Computed values

Ti5Ir3 (Im-3m)
functional: GGA-PBEsol
E_form: -0.74 eV/atom

MoN (molybdenum mononitride) (P6_3/mmc, #194)
functional: SevenNet-0 (machine-learned potential)
E_form: -0.44 eV/atom
experiment: MoN (phase not stated): formation enthalpy -17 kcal/mol

Nb-Ga compound Nb2Ga (I4/mmm, #139)
functional: TPSS
remark: doubtful: it includes the strain energy of another functional's geometry
E_form: -0.23 eV/atom

Ba2CaTe3 (P-3m1)
functional: OFR2
E_form: -1.88 eV/atom

Ca-Pd-Cu compound CaPdCu (Imma, #74)
functional: HSE
remark: doubtful: it includes the strain energy of another functional's geometry
E_form: -0.53 eV/atom

Nb-W-Mo-Rh compound NbWMo2Rh2 (Imm2, #44)
functional: TM
remark: doubtful: it includes the strain energy of another functional's geometry
E_form: 0.06 eV/atom

nickel selenide (Ni2Se3) (R-3, #148)
functional: PET-OMat-S (machine-learned potential)
E_form: -0.28 eV/atom

V2MnIr9 (P4/mmm)
functional: HSE
remark: not the ground state
E_form: -0.49 eV/atom

RuCu2 (P-3m1)
functional: LDA
remark: doubtful: it includes the strain energy of another functional's geometry
E_form: 0.23 eV/atom

calcium cadmium platinum germanide (Ca2CdPt4Ge3) (P-4m2, #115)
functional: HSE
E_form: -0.80 eV/atom

Sr2ZnAsSb (Cmc21)
functional: PET-OMAD-S (machine-learned potential)
E_form: -0.91 eV/atom

ZnMg5S4Te2 (P3m1, #156)
functional: PET-MAD-S 1.6+D3(BJ) (machine-learned potential)
E_form: -1.32 eV/atom

MnNi5Ga4 (P4/mmm)
functional: MACE-MPA-0 (machine-learned potential)
E_form: -0.33 eV/atom

In2Ga2P3As (Pm)
functional: r2SCAN+D3(BJ)
E_form: -0.37 eV/atom

SrO4 (P2/m)
functional: GGA-PBEsol
remark: doubtful: a missing or small moment may come from starting with too little spin, or none
E_form: -1.05 eV/atom

B2Al4P3Sb3 (P-4m2, #115)
functional: HSE
remark: doubtful: it includes the strain energy of another functional's geometry
E_form: -0.07 eV/atom

iron titanium silicide (FeTi2Si2) (C2/m, #12)
functional: r²SCAN
E_form: -0.65 eV/atom

silver silicide (Ag6Si) (R-3m, #166)
functional: r2SCAN+rVV10
E_form: 0.14 eV/atom

CdFe2O4 (cadmium ferrite) (Imma, #74)
functional: GGA-PBEsol
E_form: -1.15 eV/atom
experiment: CdFe2O4 (Fd-3m): formation enthalpy -1065 kJ/mol, or -1.5769 eV/atom (298 K)

Al2GaPdIr2Ta3 (Amm2, #38)
functional: LDA
remark: doubtful: it includes the strain energy of another functional's geometry
E_form: -0.58 eV/atom

YS (yttrium monosulfide) (P6_3/mmc, #194), starting prototype: NiAs
functional: GGA-PBEsol
E_form: -2.04 eV/atom

CdGeP2 (cadmium germanium phosphide) (Cm, #8)
functional: RPA@r2SCAN
remark: doubtful: it includes the strain energy of another functional's geometry
E_form: 0.05 eV/atom
experiment: CdGeP2 (I-42d): formation enthalpy -97.2 kJ/mol, or -0.252 eV/atom

Sr2Ca2Sb2S (I4/mmm)
functional: MS1
E_form: -1.39 eV/atom

V3SbRh12 (Im-3m, #229)
functional: GGA-PBEsol
E_form: -0.36 eV/atom